Computed values

Within PBEsol with spin–orbit coupling + Landauer transport, Cl at the Σ9 (114)[1-10] symmetric tilt grain boundary in fcc Ir (dopant on Ir site, 3.19 dopant atoms/nm²) (remark: the same calculation in r2SCAN missed its lab check on pure metals' clean boundaries; a lower structure may exist; may not be converged) is found to have a specific resistance added to the clean boundary's of 0.187 fΩ m², a specific resistance of 0.772 fΩ m², a mean electron reflection probability of 60.1 % and a Landauer conductance per area of 0.7783 ×10¹⁵ S/m². H at the Σ5 (210)[001] symmetric tilt grain boundary of Al (fcc) (interstitial impurity, 1.12 impurity atoms per nm²) was studied in r2SCAN + Landauer transport (remark: this method missed its lab check on pure metals' clean boundaries; may not be converged), where its specific resistance added to the clean boundary's equals 0.015 fΩ m², its specific resistance equals 0.452 fΩ m², its mean electron reflection probability equals 39.0 % and its Landauer conductance per area equals 0.8621 ×10¹⁵ S/m².